DFT results

r²SCAN run on ordered Cd₂Si₀.₅Ge₀.₅O₄ (F4̄3m) finished: density ρ = 6.638 g/cc, mean nearest-neighbour (NN) spacing = 1.881 angstrom, unit-cell edge length a = 8.788 angstrom, mean bond length between the Cd site and its 6 nearest neighbours = 2.308 angstrom
MACE-MPA-0 (machine-learned potential) run on ordered HgS₀.₂₅Se₀.₂₅Te₀.₅ (R3m) finished: atomic volume = 33.1 Å^3/atom
GFN1-xTB (tight binding) run on In₆P₄SbAs (Cm), +3% biaxial strain parallel to (010) (remark: without LO-TO splitting) finished: highest-frequency Γ mode without LO–TO splitting = 315 cm^-1
r²SCAN run on Ba₂GeO₄ (Ama2) finished: atomic volume = 18.0 Å^3/atom
SOGGA11 run on ZnPt₂Si₂ (C2/m) finished: formation energy = -0.52 eV/atom
MS0 run on MgLaNi2As2 (P-3m1) finished: formation energy = -0.81 eV/atom
OFR2 run on Ca₂AuPd (P4/mmm) finished: formation energy = -0.68 eV/atom
PBEsol run on BaSrO4 (Amm2) (remark: doubtful: the cell and its end members may not have kept one structure) finished: ΔE_mix vs. Cmcm SrO₂ and Cmcm BaO₂ = 27.92 meV atom⁻¹
Stillinger-Weber (force field) run on CdHgZn2Se4 (R3m) finished: atomic volume = 25.2 Å^3/atom
r²SCAN run on ordered ZnSe₀.₁₂₅Te₀.₈₇₅ (P3m1) finished: formation energy = -0.58 eV/atom
PBEsol run on ordered Cd₀.₅Hg₀.₅S (I4̄2d), biaxially strained by +1.5% in the (100) plane, cell otherwise fixed (remark: doubtful: the gap is so narrow that the bands may be crossed or inverted) finished: calculated E_g^dir = 0.139 eV
HISS run on Li₄CuSi (P4/mmm) finished: DOS within ~0.2 eV of E_F = 0.214 states/eV per atom
r²SCAN run on MoP₂ (C2/m), +1.5% biaxial strain parallel to (001) finished: lowest ω_opt(Γ) (< 0 if imaginary) = 179.5 cm^-1
HISS run on Cu₂CdSnSeTe₃ (Cm), uniaxially strained by -1.5% along [010] finished: calculated energy gap = 1.09 eV
r²SCAN run on Ba2Fe2Rh2As3P (C2) finished: DOS within ~0.2 eV of E_F = 0.445 states/eV per atom
revTPSS run on Sn3Ge4C (P3m1) finished: DOS within ~0.2 eV of E_F = 0.130 states/eV per atom